| Compound | System | Functional | Remark | Result |
|---|---|---|---|---|
| SiOCH model surface of methylated a-SiO₂ (2.8 Si-CH₃/nm², 1.4 OH/nm²) | reaction Ru(dmbd)(CO)3 → Ru(dmbd)(CO)2* + CO (Ru(dmbd)(CO)3 = tricarbonyl(2,3-dimethylbutadiene)ruthenium) at a full inhibitor layer of bis(dimethylamino)dimethylsilane (bound by SiMe2(NMe2)2 + H* → SiC4H12N* + C2H7N; 0.7 per nm²), lateral cell area 1.45 nm², under 10 Pa of gas | transition-state theory on HSE06-D3(BJ)//r2SCAN+rVV10 | not checked against measurements; a spectator ligand has slipped on or left its metal; from a constrained structure, not a true saddle; one patch of a glass that a learned potential made; the constraint may raise the top; the slab may have a lower form; the true top may be higher; with estimated vibrations | log10 of the net rate per site in s⁻¹ at 150 °C, ignoring competing reactions -29.4; log10 of the net rate per site in s⁻¹ at 250 °C, ignoring competing reactions -24.1; log10 of the net rate per site in s⁻¹ at 350 °C, ignoring competing reactions -20.4 |
| amorphous Si3N4 with 4.3 NH2 and 4.3 NH per nm² | reaction Ru(tmm)(CO)3 → Ru(tmm)(CO)2* + CO (Ru(tmm)(CO)3 = tricarbonyl(trimethylenemethane)ruthenium), 1.16 nm² cell, gas at 10 Pa | transition-state theory on optB88-vdW//r2SCAN+rVV10 | r2SCAN+rVV10 missed its lab check on sticking probabilities; its edge-sharing tetrahedra may be unusually reactive; one patch of a glass that a learned potential made; the slab has a lower form | log10 of the net rate per site in s⁻¹ at 150 °C, ignoring competing reactions -9.4; log10 of the net rate per site in s⁻¹ at 250 °C, ignoring competing reactions -7.6; log10 of the net rate per site in s⁻¹ at 350 °C, ignoring competing reactions -6.4; log10 of the net rate per site in s⁻¹ at 450 °C, ignoring competing reactions -5.5 |
| bare Cu(111) slab | reaction CH3O3S* + H2 → MeSO3H + H* at a full inhibitor layer of methanesulfonic acid (bound by MeSO3H → CH3SO3* + ½ H2; 5.4 per nm²), lateral cell area 1.48 nm², under 10 Pa of gas | transition-state theory on optB88-vdW//r2SCAN+rVV10 | r2SCAN+rVV10 missed its lab check on layers' densities and losses; the loss may only thin the layer | log10 of the net rate per site in s⁻¹ at 150 °C, ignoring competing reactions -6.2; log10 of the net rate per site in s⁻¹ at 250 °C, ignoring competing reactions -4.6; log10 of the net rate per site in s⁻¹ at 350 °C, ignoring competing reactions -3.5; log10 of the net rate per site in s⁻¹ at 450 °C, ignoring competing reactions -2.7 |
| amorphous Al₂O₃ with 7.2 OH per 100 Å² of surface | reaction [C6H6N]* + MoOF4 → F* + [C6H6N]MoOF3 at a full inhibitor layer of aniline (bound by aniline + OH* → C6H6N* + H2O; 4.5 per nm²), lateral cell area 1.11 nm², under 10 Pa of gas | transition-state theory on rev-vdW-DF2//r2SCAN+rVV10 | not checked against measurements; from a constrained structure, not a true saddle; in the adsorbed product the ligand only bridges to the surface; one patch of a glass that a learned potential made; the slab has a lower form; the top may be a constrained point on the way into the layer; with estimated vibrations | log10 of the net rate per site in s⁻¹ at 250 °C, ignoring competing reactions -6.8; log10 of the net rate per site in s⁻¹ at 400 °C, ignoring competing reactions -5.3; log10 of the net rate per site in s⁻¹ at 550 °C, ignoring competing reactions -4.3 |